Computed values

DFT-PBEsol predicts that ordered Sc0.5Al0.5N [Cm] (ε_biax = -1.5% in the (010) plane) has an orientationally averaged effective hole mass (harmonic average) of 2.788 m₀.

DFT (LDA) predicts that NiPtTe2 [R3m] (ε_biax = +0.5% in the (0001) plane) has a calculated band-gap energy of 0.00 eV.

DFT-PBE gives MnVAs2 [P-3m1] a formation energy from the elements of -0.33 eV/atom.

DFT-PBEsol predicts that MgPb6Se7 [R-3m] has a formation energy from the elements of -0.62 eV/atom.

DFT-PBEsol predicts that Co3HfSi4 [Pm] has an average DOS within approximately ±0.4 eV of the Fermi level of 0.477 states/eV per atom.

DFT-PBE gives Cu2LiNaO4 [P-1] (ε_biax = +1.5% in the (010) plane) a strain energy of 1.440 meV atom⁻¹ and an avg. in-plane stress (+ = tension) of 1.628 GPa.

DFT-PBE gives Mn3Ni3Sn2 [Pm] a unit-cell edge length a of 5.432 Å, a b-axis length of 4.363 Å, a unit-cell parameter c of 5.474 Å, a crystallographic density Dx of 8.454 g/cm^3, a ⟨dNN⟩ of 2.555 Å and a conventional-cell β of 118.9 degrees.

MS2 predicts that hcp Cs has an average DOS within approximately ±0.2 eV of the Fermi level of 1.245 states/eV per atom and an average band velocity magnitude at EF of 5.504 10⁵ m/s.

DFT-PBEsol predicts that As3GaIn2 [P3m1] (remark: without LO-TO splitting) has a maximum zone-center phonon frequency (no LO-TO splitting) of 247 cm-1.

r2SCAN+rVV10 gives MnS2Se2V [P-6m2] (remark: not the ground state; doubtful: it includes the strain energy of another functional's geometry) a formation energy from the elements of -0.70 eV/atom.

DFT-PBE gives AlAu2GaO4 [P-3m1] (keeping the In2GaAlO4 lattice) a calculated band-gap energy of 0.00 eV.

DFT-PBEsol gives BaO6Pt2Sr [P-6m2] (at 7.5 GPa) an atomic volume of 13.5 Å3/atom.